compound, space group, theory, result
CaTl2I4, "C2/m, #12", LDA, mean atomic volume 37.0 Å3/atom
CaLa2MnO6, R-3, WC, largest atomic spin magnetic moment 2.692 μ_B